Computed values

| Crystal | Symmetry | System | Method | Result |
|---|---|---|---|---|
| SrPd2As2 | No. 139 | at the lattice parameters of SrCo2As2 | WC | density of states within about 0.2 eV of the Fermi level 0.797 states/eV per atom |
| In3AlN3As | No. 156 | - | WC | density of states within about 0.2 eV of the Fermi level 0.074 states/eV per atom |
| VNi | No. 221 | - | PBEsol | density of states within about 0.2 eV of the Fermi level 1.703 states/eV per atom; mean Fermi velocity 2.643 10⁵ m/s; spin polarisation near the Fermi level 6.70 %; largest spin moment on one atom 0.749 μB |
| Mg2Co3Ga | No. 166 | (0001) in-plane biaxial strain of +2%, no out-of-plane cell relaxation | PBEsol+SOC | density of states within about 0.2 eV of the Fermi level 0.918 states/eV per atom; largest spin moment on one atom 1.341 μB; largest orbital moment on one atom, in size 0.096 μB |
| IrGe | No. 62 | - | LDA | density of states within about 0.2 eV of the Fermi level 0.552 states/eV per atom |
| MoPt3 | No. 59 | - | HSE06 | density of states within about 0.2 eV of the Fermi level 0.535 states/eV per atom |
| ScCo3B2 | No. 191 | uniaxial [11-20] strain of +3%, laterally clamped | r2SCAN+rVV10 | density of states within about 0.2 eV of the Fermi level 0.520 states/eV per atom; energy relative to the unstrained cell 11.07 meV/atom; uniaxial stress, positive in tension 11.48 GPa |
| MgSc4Zr | P4/mmm | - | HSE06 | density of states within about 0.2 eV of the Fermi level 1.119 states/eV per atom |
| AuCu4 | I4/mmm | - | PBEsol | density of states within about 0.2 eV of the Fermi level 0.308 states/eV per atom |
| TaMo5Ir2 | P-4m2 | - | PBEsol | density of states within about 0.2 eV of the Fermi level 1.093 states/eV per atom; shear modulus (Hill average) 120.7 GPa; Young's modulus (Hill average) 318.7 GPa; elastic constant C11 544.7 GPa; elastic constant C12 177.5 GPa; elastic constant C13 173.4 GPa |
| CuO (copper monoxide) | No. 131 | (100) in-plane biaxial strain of +3% | HSE06 | density of states within about 0.2 eV of the Fermi level 0.390 states/eV per atom; mean Fermi velocity 3.806 10⁵ m/s; energy relative to the unstrained cell 14.74 meV/atom; mean in-plane stress, positive in tension 7.009 GPa |
| YPd | Cmcm | - | HSE03 | density of states within about 0.2 eV of the Fermi level 0.585 states/eV per atom; mean Fermi velocity 5.222 10⁵ m/s |
| Si2C (disilicon carbide) | No. 119 | - | PBEsol | density of states within about 0.2 eV of the Fermi level 0.228 states/eV per atom |
| Ga3B2P3Sb2 | No. 160 | (0001) in-plane biaxial strain of -0.5% | HSE06 | density of states within about 0.2 eV of the Fermi level 0.091 states/eV per atom; energy relative to the unstrained cell 0.633 meV/atom; mean in-plane stress, positive in tension -1.002 GPa |
| CdY3N | No. 47 | - | HSE06 | density of states within about 0.2 eV of the Fermi level 0.452 states/eV per atom; shear modulus (Hill average) 37.35 GPa; Young's modulus (Hill average) 94.38 GPa; Poisson's ratio (Hill average) 0.264; longitudinal speed of sound in a polycrystal 4.508 km/s; transverse speed of sound in a polycrystal 2.554 km/s |
| Zr2VAl3 | No. 166 | uniaxial strain ∥ [0001]: +1.2% | MS2 | density of states within about 0.2 eV of the Fermi level 0.725 states/eV per atom; spin polarisation near the Fermi level -1.42 %; largest spin moment on one atom 1.246 μB |
| Hf2RhZn | No. 123 | - | r2SCAN+SOC | density of states within about 0.2 eV of the Fermi level 0.543 states/eV per atom; mean Fermi velocity 4.361 10⁵ m/s |
| HfPtPdCu | I-4m2 | +1.6% biaxial strain in the (001) plane | HSE06 | density of states within about 0.2 eV of the Fermi level 0.318 states/eV per atom; mean Fermi velocity 6.549 10⁵ m/s; mean in-plane stress, positive in tension 3.096 GPa |
| Tl4SbPBi2 | No. 82 | at the lattice parameters of In4SbPBi2 | HSE06 | density of states within about 0.2 eV of the Fermi level 0.057 states/eV per atom |
| MnFe2Si | No. 225 | uniaxial strain ∥ [001]: +1.5% | AM05 | density of states within about 0.2 eV of the Fermi level 0.976 states/eV per atom; mean Fermi velocity 1.342 10⁵ m/s; spin polarisation near the Fermi level 97.20 %; largest spin moment on one atom 2.445 μB; energy relative to the unstrained cell 0.429 meV/atom; uniaxial stress, positive in tension 1.298 GPa |
| Pd2AuZn3 | No. 123 | at a pressure of 10 GPa | HISS | density of states within about 0.2 eV of the Fermi level 0.181 states/eV per atom |
| VCu | P21/m | - | r2SCAN | density of states within about 0.2 eV of the Fermi level 0.868 states/eV per atom; Drude plasma energy (mean over directions) 5.202 eV; resistivity times mean free path, ρλ (mean over directions) 7.603 10⁻¹⁶ Ω m² |
| IrAg2CuAl4 | No. 156 | uniaxial strain ∥ [11-20]: +0.8% | OFR2 | density of states within about 0.2 eV of the Fermi level 0.236 states/eV per atom |
| NiAl2 | No. 71 | - | LDA | density of states within about 0.2 eV of the Fermi level 0.264 states/eV per atom; mean Fermi velocity 7.778 10⁵ m/s |